Within r2SCAN, a Bi2LaSb2(001) slab [Cmcm] (9.5 Å thick film) is found to have a work function φ of 3.95 eV.
a Ti6CBi2(101) slab [I4/mmm] (19.4 Å thick film) was studied in r2SCAN, where its work function φ equals 3.92 eV.
The (11-20) surface of BaNi3 [R-3m] (6.1 Å film) was studied in PBEsol+SOC, where its work function φ equals 3.14 eV.
A two-dimensional (2D) nanosheet of WNbS3Se was studied in LDA (remark: doubtful), where its work function φ equals 6.09 eV.
Experimentally, Hg (solid, R-3m) has a work function of 4.46 eV (polycrystal, 173 K, photoemission). a Hg(0001) slab [P63/mmc] (13.3 Å thick film) was studied in HSE06 (remark: doubtful), where its work function φ equals 4.42 eV.
Within r²SCAN+rVV10, a two-dimensional (2D) nanosheet of SnSbTe3 [P21/m] (number of layers: 1) is found to have a work function φ of 4.96 eV.
Within PBEsol, a (110)-cut slab of InPt2Sc (film thickness ~7 Å) is found to have a work function φ of 4.34 eV.
a Bi2Rh2Sr(010) slab [P21/m] (4.7 Å thick film) was studied in r2SCAN, where its work function φ equals 3.39 eV.